Computed values

Within r2SCAN+rVV10, GeH4/Co(0001), clean surface (coverage 1.19 per nm², reacted: split into GeH (on Co) and 3 × H (on Co), 3 Ge-H bonds opened) is found to have a nonlocal correlation contribution to the adsorption energy (dispersion) of -0.34 eV.
Within r2SCAN+rVV10, Cl2 on the clean Ta-terminated (0001) surface of θ-TaN (coverage 1.12 per nm², reacted: split into 2 × Cl (on Ta), 1 Cl-Cl bond opened) (remark: the surface is metastable, as it has a lower form) is found to have a nonlocal correlation contribution to the adsorption energy (dispersion) of -0.37 eV.